1. rhombohedral InAlSb2 (R3m, No. 160), Pb on the Al site (Pb_Al), 1 out of 7: HSE06 total spin magnetic moment of the cell 1 μB, maximum local spin moment 0.073 μB
2. InSb, (110) surface slab, ≈9 Å thick, Sb → P substitution at the outermost Sb sites: HSE06 ionization potential (IP) 5.23 eV
3. rhombohedral TiSn2Se6 (R-3, No. 148), neutral vacancy on the Se sublattice (V_Se), vs. pure elements, 36 atoms/cell: PBE+D3(BJ) defect formation energy 0.70 eV
4. tetragonal WO3 (P4/nmm, No. 129): LDA E_f -2.54 eV per atom; vs lab value: WO3 (yellow, P21/c): formation enthalpy -840 kJ/mol, or -2.18 eV/atom (298 K)
5. orthorhombic PdPt2Ni (Pmmm, No. 47), (110) slab, 6.7 Å slab: PBE E_vac − E_F 5.37 eV
6. trigonal VSi3C4 (P3m1, No. 156), N on the C site (N_C) (site 3 of 4), 1 out of 16: PBEsol mean density of states in a window of roughly ±0.4 eV centred on E_F 0.330 states/eV per atom, spin polarization around the Fermi energy 15.55 %, total spin magnetic moment of the cell 2.29 μB, maximum local spin moment 0.598 μB
7. IrCu (P-6m2), (11-20) surface, 8.0 Å film: PBE mean density of states in a window of roughly ±0.2 eV centred on E_F 1.106 states/eV per atom
8. epsilon-FeSi, Co on the Fe site (Co_Fe), 6.25% Co-doped: PBEsol (remark: doubtful) total spin magnetic moment of the cell 0.996 μB
9. cubic TlBi (F-43m, No. 216), (110) slab, 7.4 Å slab: SevenNet-l3i5 (machine-learned potential) γ_surf 0.17 J/m2
10. WMo3S4Se4 (P3m1), neutral Se vacancy (site 1 of 4), 36-atom cell, from the pure elements: optB88-vdW (remark: doubtful: it includes the strain energy of another functional's geometry) defect formation energy 2.22 eV
11. spinel MgIn2S4: PBEsol crystal density 4.080 g/cc, average nearest-neighbour interatomic distance 2.507 angstrom, cell length a 10.76 angstrom, Mg–neighbour distance averaged over the 4 closest atoms 2.464 angstrom; vs lab value: density 4.132 g/cm³ (spinel, X-ray density), a = 10.687 Å (spinel)
12. monoclinic Mg2CdHg2S2Te3 (Cm, No. 8), (010) slab, 4.4 Å slab: r²SCAN (remark: doubtful: it includes the strain energy of another functional's geometry) γ_surf 0.24 J/m2
13. pyrite-type PdAs2, neutral vacancy on the As sublattice (V_As), supercell size: 24 atoms, chemical potential limit: Pd-rich: MACE-MPA-0 (machine-learned potential) defect formation energy 1.23 eV
14. Ta2C, (10-10) surface slab, ≈11 Å thick, Ta → Mo substitution at the outermost Ta sites: PBEsol mean density of states in a window of roughly ±0.2 eV centred on E_F 0.614 states/eV per atom
15. rhombohedral HfNbC2 (R-3m, No. 166), Mo on the Nb site (Mo_Nb), 1 out of 7: r²SCAN substitutional energy 1.49 eV
16. triclinic Mg2CdZnO4 (P1, No. 1), neutral vacancy on the Zn sublattice (V_Zn) (site 1 of 2), 32-site supercell: LDA computed maximum gap around the Fermi energy 1.048 eV, computed E_gap (HOMO-LUMO) 0.000 eV
17. hexagonal WMo3S6Se2 (P-6m2, No. 187): LDA computed maximum gap around the Fermi energy 0.693 eV, computed E_gap (HOMO-LUMO) 0.693 eV
18. rhombohedral InGa2AlS6 (R3, No. 146), neutral Li interstitial (Li_i), vs. pure elements, 30 atoms/cell: LDA defect formation energy -1.14 eV
19. stannite Cu2CdSnSe4 (I-42m), neutral Sn interstitial, 32-atom cell, from the pure elements: PET-OMat-S+D3(BJ) (machine-learned potential) defect formation energy 1.63 eV
20. monoclinic BiSb3Se2Te4 (Pm, No. 6), atomically thin sheet, number of layers: 1: HSE06@PBE electron affinity (EA) 4.08 eV
21. orthorhombic HfZrTi6O16 (Pmmm, No. 47): r²SCAN directional harmonic mean hole mass ⟨1/m_h*⟩⁻¹ 2.176 m_0
22. tetragonal Ir2Pd (I4/mmm, No. 139): PBE mean density of states in a window of roughly ±0.2 eV centred on E_F 1.334 states/eV per atom, avg. Fermi velocity v_F 3.830 10⁵ m/s
23. rhombohedral Sr2CaGa3Ge3H3 (R3, No. 146): PBEsol crystal density 4.952 g/cc, average nearest-neighbour interatomic distance 2.099 angstrom, cell length a 7.213 angstrom, c lattice constant 14.41 angstrom, Ca–neighbour distance averaged over the 3 closest atoms 2.348 angstrom, Sr–neighbour distance averaged over the 3 closest atoms 2.476 angstrom
24. HfZr3Al12 (Amm2): r²SCAN E_f -0.51 eV per atom